First-principles data

Calculations on CoPd2Si6 (I4/mmm) (on the lattice of CoNi2Si6) with DFT-PBEsol yield an electronic DOS in a window of about ±0.2 eV centered on the Fermi energy of 0.110 states/eV per atom. With DFT (LDA), we obtain for Zn3Mn (P4/mmm) (+1.6% biaxial strain in the (001) plane, other dimensions held) an electronic DOS in a window of about ±0.4 eV centered on the Fermi energy of 0.395 states/eV per atom, a largest single-site spin moment (m_max) of 3.035 Bohr magnetons, a strain energy of 5.187 meV/atom and an average in-plane normal stress (+ tensile, − compressive) of 3.910 GPa. Experimentally, unstrained Zn3Mn (α) has an ordered moment of 2.5 μB (for Mn, neutron diffraction). With DFT-PBE, we obtain for RbMg2AsS (I-4m2) a lowest ω_opt(Γ) (< 0 if imaginary) of 46.78 cm^-1. Calculations on gamma-Nb4N3 (I4/mmm) (+2% biaxial strain in the (001) plane) with DFT-PBEsol yield a lattice parameter along the a axis of 4.439 Å, a c lattice constant of 8.495 Å, a mass density of 8.205 g/cc, a ⟨d_NN⟩ of 2.137 Å, a shortest Nb nearest-neighbour distance of 2.124 Å and a largest Nb–ligand distance in the first coordination shell of 2.220 Å. Experiment gives unstrained Nb4N3 (γ, I4/mmm) a = 4.386, c = 8.683 Å. Experiment gives unstrained NbN0.75 (alloy, γ, I4/mmm) a density of 8.32 g/cm³ (pycnometric).